First-principles data

V3Al intermetallic (Pm-3n, no. 223), indium on the aluminum site (In_Al), 25% In-doped by N12 => density of electronic states g(E) within roughly 0.4 eV on either side of the Fermi level 1.437 states/eV per atom
Ba3CaIr2O9 (P-3m1) by DFT-r2SCAN => density of electronic states g(E) within roughly 0.4 eV on either side of the Fermi level 0.260 states/eV per atom, spin polarisation in the vicinity of the Fermi level -53.65 %, largest single-site spin moment (m_max) 0.942 μB
Hf6CN2 (P-31m), (11-20) surface, 8.3 Å film by DFT-HSE06 (remark: doubtful: it includes the strain energy of another functional's geometry) => γ_surf 2.67 J/m^2
Zr2IrZn intermetallic (P21/m, no. 11), (001) facet, film thickness 12.2 Å by DFT-r2SCAN => mean NN distance 2.676 Å, geometric slab thickness excluding atomic radii 10.92 Å, shortest interatomic distance 2.530 Å
RhAsS (Pmn21, no. 31), (100) facet, film thickness 9.1 Å by DFT-r2SCAN => work function Φ 5.12 eV
PtAuAgZn (P4mm), Ni substituting for Pt, 1 in 8 by DFT-r2SCAN => density of electronic states g(E) within roughly 0.4 eV on either side of the Fermi level 0.288 states/eV per atom
ordered In0.25Ga0.75P0.875As0.125 (Cm, no. 8), neutral gallium vacancy (V_Ga) (site 2 of 4), 32-atom supercell, referenced to the pure elements by DFT-r2SCAN => formation energy 4.09 eV
LiZnCl3 (lithium zinc chloride) (Cmc21, no. 36), gallium on the zinc site (Ga_Zn), 1 in every 6 substituted by SevenNet-0+D3(BJ) (machine-learned potential) => energy of substitution 0.08 eV
BaPdTe (barium palladium telluride) (P63/mmc, no. 194), neutral barium vacancy (V_Ba), 24-atom supercell, referenced to the pure elements by PET-OMat-S (machine-learned potential) => formation energy 3.43 eV
GaB2P2Sb (P3m1, no. 156) by DFT-PBEsol (remark: doubtful: the gap is so narrow that the bands may be inverted) => m_e* 0.32 m_e
CaTi2O4-type magnesium aluminum oxide, selenium on the oxygen site (Se_O) (next to 2 Al and 2 Mg), 1 in every 40 substituted by DFT-r2SCAN => energy of substitution 8.26 eV
ordered Cd0.5Hg0.5BeTe2 (I-42m, no. 121) by DFT-HSE06 => ΔE_f -0.40 eV atom⁻¹
Ca3Ir4Sn4 intermetallic (I-43m, no. 217), (100) facet, film thickness 8.0 Å by r²SCAN+SOC => density of electronic states g(E) within roughly 0.2 eV on either side of the Fermi level 0.674 states/eV per atom
SrLa3Zn2 intermetallic (P4/mmm, no. 123) by DFT-r2SCAN => cell volume per atom 33.1 Å³ per atom
coesite (silicon dioxide) by SevenNet-l3i5+D3(BJ) (machine-learned potential) => ΔE_f -2.81 eV atom⁻¹ [measured: formation enthalpy -907.6 kJ/mol (coesite, 298 K, assessed for consistency with phase equilibria)]
Sc4SbTe3 (I4/mmm, no. 139), (100) facet, film thickness 11.6 Å by DFT-HSE06 => calculated band gap 0.00 eV
Ti4P3 (I-43d), neutral N interstitial, 28-atom cell, P-rich by OFR2 (remark: doubtful: it includes the strain energy of another functional's geometry) => formation energy 0.82 eV
SrCuAs (strontium copper arsenide) (P63/mmc, no. 194), (11-20) facet, film thickness 4.2 Å by DFT-r2SCAN => CBM depth below vacuum 2.46 eV
InHgPSe (R3m, no. 160), (11-20) facet, film thickness 10.5 Å by DFT-HSE06 => γ_surf 0.39 J/m^2
TiTa2Mo3 intermetallic (P4/mmm, no. 123), (110) facet, film thickness 9.0 Å by DFT-r2SCAN => density of electronic states g(E) within roughly 0.2 eV on either side of the Fermi level 0.985 states/eV per atom
CdHg4Zn3Te8 (Cm) by r²SCAN+rVV10 => calculated largest E_g near the Fermi energy 0.202 eV, calculated HOMO-LUMO energy gap ΔE_HL 0.202 eV
SrPb4Se5 (strontium lead selenide) (Immm, no. 71) by PET-OMAD-S (machine-learned potential) (remark: without LO-TO splitting) => top zone-centre optical mode 154 cm^-1
Ga4In2Te5Se (Cm, no. 8), ultrathin sheet, 1 monolayer by r²SCAN+D3(BJ) (remark: doubtful) => ionization potential (IP) 5.30 eV
LaBS3 (P21/m, no. 11) by DFT-HSE06 => cell volume per atom 22.0 Å³ per atom